DFT results

When Mg3In2Si3 (space group No. 71) is calculated with DFT (r2SCAN), the E_f is 0.11 eV per atom.
We ran SevenNet-0 (machine-learned potential) on ordered Cd0.6Hg0.4Se0.2Te0.8 (space group No. 160) and found that its E_f is -0.38 eV per atom.
We ran hybrid DFT (HSE06) on Na5CoSeO2 (space group No. 123) (remark: doubtful: it includes the strain energy of another functional's geometry) and found that its E_f is -1.27 eV per atom.
We ran DFT (r2SCAN) on Hf2Co3NiSi4 (space group No. 115) (remark: doubtful) and found that its E_f is -0.72 eV per atom.
We ran SevenNet-l3i5 (machine-learned potential) on Fe3Co3Pt2 (space group No. 69) and found that its E_f is -0.16 eV per atom.
We ran r2SCAN+D3(BJ) on ordered Ti0.6Zr0.4S0.2Se1.8 (space group No. 156) and found that its E_f is -1.41 eV per atom.
When MgCd5Se3Te3 (space group No. 6) is calculated with SCAN (remark: doubtful: it includes the strain energy of another functional's geometry), the E_f is -0.68 eV per atom.
When NbZnNO (space group P4/nmm) is calculated with DFT-PBEsol, the E_f is -0.76 eV per atom.